Computed values

Within r²SCAN, an In atom (bonded to 4 O; to 5 O without the defect; 2.13 Å from the defect) at an O vacancy (charge 0; the missing O was bonded to 3 In; nearest metals In at 1.4 Å, In at 2.1 Å, In at 2.4 Å, In at 3.3 Å and In at 3.3 Å) in amorphous In-Zn oxide (In:Zn = 2:1) (remark: such values missed their lab check, which had only other elements; a learned potential made the glass; the sign means little, as η is near 1) is found to have an indium-115 quadrupolar coupling C_Q of -135 MHz and an EFG asymmetry parameter η of 0.98.
Within HSE06 on r2SCAN geometries, an In atom (bonded to 5 O; to 6 O without the defect; 2.62 Å from the defect) at an O vacancy holding one H (charge +1; as H on metal; the missing O was bonded to 3 In and 1 Zn; nearest metals Zn at 1.9 Å, In at 2.2 Å, In at 2.4 Å, In at 2.6 Å and In at 3.5 Å) in amorphous InGaZnO_x (In/Ga/Zn molar ratio 2/1/1) (remark: such values missed their lab check, which had only other elements; a learned potential made the glass) is found to have an indium-115 quadrupolar coupling C_Q of 280 MHz.
Within r²SCAN, an In atom (with a share of the trapped electrons; neighbours O at 2.09, 2.15, 2.34 and 2.37 Å; nearest metal Zn at 3.14 Å; 1.75 Å from the defect) at an O vacancy (charge 0; the missing O was bonded to 2 In and 1 Zn; nearest metals In at 1.7 Å, In at 1.9 Å, Zn at 2.1 Å, In at 3.4 Å and In at 3.5 Å) in amorphous InGaZnO_x (In/Ga/Zn molar ratio 10/1/1) (remark: such values missed their lab check, which had only other elements; a learned potential made the glass; it may ionize in a larger cell) is found to have an indium-115 quadrupolar coupling C_Q of 209 MHz and an EFG asymmetry parameter η of 0.52.
An In atom (bonded to 6 O at 2.13 to 2.24 Å) in amorphous In-Ga-Zn oxide (In:Ga:Zn = 2:2:1) (defect-free, quenched sample 3) was studied in r²SCAN (remark: such values missed their lab check, which had only other elements; a learned potential made the glass; the sign means little, as η is near 1), where its indium-115 quadrupolar coupling C_Q equals 129 MHz and its EFG asymmetry parameter η equals 0.90.
Within r²SCAN, an In atom (bonded to 5 O; 3.25 Å from the defect) at an O vacancy holding two H (charge 0; as two H on metals; the missing O was bonded to 2 Ga and 2 Zn; nearest metals Ga at 1.8 Å, Zn at 2.1 Å, Ga at 2.7 Å, Zn at 2.7 Å and Zn at 3.6 Å) in amorphous InGaZnO4 of low density (5.24 g/cm³) (remark: such values missed their lab check, which had only other elements; a learned potential made the glass; includes a lasting rearrangement of the glass) is found to have an indium-115 quadrupolar coupling C_Q of -229 MHz and an EFG asymmetry parameter η of 0.45.
Within LAK on r2SCAN geometries, an In atom (bonded to 5 O at 2.06 to 2.21 Å) in amorphous InGaZnO_x (In/Ga/Zn molar ratio 1/3/6) (defect-free, quenched sample 3) (remark: such values missed their lab check, which had only other elements; a learned potential made the glass) is found to have an indium-115 quadrupolar coupling C_Q of 255 MHz.
An In atom (bonded to 5 O and 1 H; to 6 O without the defect; 1.98 Å from the defect) at an O vacancy holding one H (charge +1; as H on metal; the missing O was bonded to 4 In; nearest metals In at 2.1 Å, In at 2.1 Å, In at 2.4 Å, In at 2.5 Å and In at 3.6 Å) in amorphous In-Zn-O with In:Zn = 1:1 was studied in HSE06 on r2SCAN geometries (remark: such values missed their lab check, which had only other elements; a learned potential made the glass), where its indium-115 quadrupolar coupling C_Q equals 94 MHz.
Within LAK on r2SCAN geometries, an In atom (bonded to 6 O; 3.97 Å from the defect) at an O vacancy holding two H (charge +2; as one H on metal and a hydroxyl; the missing O was bonded to 3 Ga; nearest metals Ga at 1.8 Å, Ga at 2.4 Å, Ga at 2.8 Å, Ga at 2.9 Å and Ga at 3.1 Å) in amorphous InGaZnO_x (In/Ga/Zn molar ratio 1/4/1) (remark: such values missed their lab check, which had only other elements; a learned potential made the glass) is found to have an indium-115 quadrupolar coupling C_Q of 178 MHz.
Within HSE06 on r2SCAN geometries, an In atom (bonded to 6 O at 2.08 to 2.28 Å) in non-crystalline In2O3 (defect-free, quenched sample 2) (remark: such values missed their lab check, which had only other elements; a learned potential made the glass) is found to have an indium-115 quadrupolar coupling C_Q of 201 MHz.
An In atom (bonded to 6 O at 2.11 to 2.44 Å) in amorphous In-Ga-O with In:Ga = 1:1 (defect-free, quenched sample 4) was studied in LAK on r2SCAN geometries (remark: such values missed their lab check, which had only other elements; a learned potential made the glass), where its indium-115 quadrupolar coupling C_Q equals 209 MHz.
An In atom (bonded to 5 O; 2.92 Å from the defect) at an O vacancy holding two H (charge +2; as one H on metal and a hydroxyl; the missing O was bonded to 1 In and 3 Zn; nearest metals In at 2.0 Å, Zn at 2.1 Å, Zn at 2.3 Å, Zn at 2.8 Å and Zn at 3.1 Å) in amorphous InGaZnO_x (In/Ga/Zn molar ratio 3/1/1) was studied in LAK on r2SCAN geometries (remark: such values missed their lab check, which had only other elements; a learned potential made the glass), where its indium-115 quadrupolar coupling C_Q equals 231 MHz.
Within HSE06 on r2SCAN geometries, an In atom (bonded to 6 O; 2.89 Å from the defect) at interstitial H (charge +1; as a hydroxyl; nearest metals In at 2.6 Å, In at 2.7 Å, In at 2.9 Å, In at 3.0 Å and In at 3.2 Å) in amorphous In-Zn-O with In:Zn = 5:1 (remark: such values missed their lab check, which had only other elements; a learned potential made the glass; the sign means little, as η is near 1) is found to have an indium-115 quadrupolar coupling C_Q of 191 MHz.
An In atom (with a share of the trapped electrons; neighbours O at 2.08, 2.16 and 2.20 Å; nearest metal Zn at 2.57 Å; 4.0 Å from the defect) at interstitial H (charge -1; as a hydroxyl; nearest metals Zn at 2.2 Å, Zn at 2.3 Å, Zn at 2.4 Å, Zn at 2.6 Å and In at 2.8 Å) in amorphous In-Zn-O with In:Zn = 1:3 was studied in HSE06 on r2SCAN geometries (remark: such values missed their lab check, which had only other elements; a learned potential made the glass; it may ionize in a larger cell; metals trap two of the electrons, and in HSE06 such forms are almost never as stable as charge +1), where its indium-115 quadrupolar coupling C_Q equals -419 MHz and its EFG asymmetry parameter η equals 0.60.
Within LAK on r2SCAN geometries, an In atom (with a share of the trapped electrons; neighbours O at 2.15, 2.21, 2.24 and 2.35 Å; nearest metal Ga at 2.71 Å; 4.44 Å from the defect) at an O vacancy holding one H (charge -1; as H on metal; the missing O was bonded to 2 In and 2 Ga; nearest metals Ga at 1.8 Å, Ga at 2.2 Å, In at 2.3 Å, In at 2.3 Å and Ga at 3.4 Å) in amorphous InGaZnO_x (In/Ga/Zn molar ratio 4/1/1) (remark: such values missed their lab check, which had only other elements; a learned potential made the glass; the structure isn't a minimum in HSE06; it may ionize in a larger cell; metals trap two of the electrons, and in HSE06 such forms are almost never as stable as charge +1) is found to have an indium-115 quadrupolar coupling C_Q of -248 MHz and an EFG asymmetry parameter η of 0.57.
Within LAK on r2SCAN geometries, an In atom (bonded to 6 O; 2.38 Å from the defect) at interstitial H (charge +1; as a hydroxyl; nearest metals In at 2.4 Å, In at 2.6 Å, In at 2.7 Å, In at 2.7 Å and Ga at 2.9 Å) in amorphous In-Ga-O with In:Ga = 2:1 (remark: such values missed their lab check, which had only other elements; a learned potential made the glass; the sign means little, as η is near 1) is found to have an indium-115 quadrupolar coupling C_Q of -88 MHz.
Within LAK on r2SCAN geometries, an In atom (bonded to 5 O and 1 H; to 5 O without the defect; 1.87 Å from the defect) at interstitial H (charge -1; as H on metal; nearest metals Zn at 1.8 Å, In at 1.9 Å, Zn at 3.0 Å, Zn at 3.1 Å and In at 3.2 Å) in amorphous InGaZnO_x (In/Ga/Zn molar ratio 4/2/3) (remark: such values missed their lab check, which had only other elements; a learned potential made the glass; usually not the lowest form at this charge) is found to have an indium-115 quadrupolar coupling C_Q of 111 MHz.